a 3-atom Sn cluster on Mo(110), with half a layer of O in threefold hollows (2×1), lowest flat-lying form by r2SCAN+rVV10 => shortest Sn-Sn distance within the cluster 3.01 Å, shortest distance to a surface O atom 2.29 Å, net Bader charge on the cluster 1.09 e, net Hirshfeld spin moment on the cluster 0.0 μB, adhesion energy against the free cluster frozen in this shape (positive if bound) 7.02 eV
3-atom Sn cluster on TiN(111) capped by 1 ML F occupying the N sites of the following layer, lowest heaped or upright form by r2SCAN+rVV10 (remark: an idealized termination) => shortest Sn-Sn distance within the cluster 2.83 Å, shortest distance to a surface F atom 3.34 Å, net Bader charge on the cluster 0.07 e, net Hirshfeld spin moment on the cluster 1.9 μB, adhesion energy against the free cluster frozen in this shape (positive if bound) 0.34 eV
5-atom tin cluster on the bare (0001) face of β-Si3N4, lowest flat-lying form by r2SCAN+rVV10 (remark: the surface is metastable, as it has a lower form) => shortest Sn-Sn distance within the cluster 3.26 Å, shortest distance to a surface N atom 2.15 Å, net Bader charge on the cluster 3.42 e, net Hirshfeld spin moment on the cluster 0.0 μB, adhesion energy against the free cluster frozen in this shape (positive if bound) 16.21 eV